First-principles data

GaTi4N3 (space group P6_3/mmc) / r²SCAN / E_f -1.65 eV/atom
Y2ZrN3 (space group P-3m1), (10-13) slab / r²SCAN / surface formation energy 1.62 J m⁻²
CsCl3 (space group Pnma) / a calculation of effective masses (r2SCAN on HSE06's structure, without spin-orbit coupling) / energy of the next band above the CBM at the same k-point, relative to the CBM 0.00 eV / minimum splitting between the top two valence bands near the VBM 0.00 eV / m_h* along the lightest direction 2.18 m₀ / splitting between the spin-up and spin-down valence band maxima 0.00 eV / energy separation between the highest and second-highest valence bands at the VBM k-point 0.01 eV
ZnBe3Se4 (space group P-43m), temperature: 300, mass of: Zn, mass: 9.0 / Boltzmann equation in r2SCAN, with Zn's mass set to 9 / orientation-averaged phonon thermal conductivity at room temperature from the Boltzmann transport equation using r²SCAN and a modified mass for one element 52.68 W/m-K / largest eigenvalue of κ_lat (r2SCAN, phonon BTE, T = 300 K, one element's mass altered) 52.68 W/m-K / r2SCAN BTE phonon thermal conductivity κ_ph in the direction of poorest heat conduction at room temperature, with one element assigned a different mass 52.68 W/m-K / κ_L,max/κ_L,min at room temperature (r²SCAN, BTE, mass of one element modified) 1.00 / isotopically pure average lattice thermal conductivity at room temperature (r2SCAN, BTE, one element's mass changed) 78.73 W/m-K / mean fractional linewidth ⟨Γ/ω⟩ at room temperature from the phonon BTE (r2SCAN, one element assigned a different mass) 0.33 %